Formula	Symmetry	Theory	Result
Ca2VO4	Cmce	r²SCAN+U+rVV10	density 3.94 g/cm^3; signed distance to the hull of all other phases (positive above) 12 meV per atom
TcMnO3	Pnma	r²SCAN+U+rVV10	net spin moment 0.00 Bohr magnetons per atom
FeCoO2	P21/m	r²SCAN	largest atomic magnetic moment 3.59 μ_B; magnetization 0.00 T
InYCl4	C2/c	r²SCAN+rVV10	average volume per atom 29.0 Å³/atom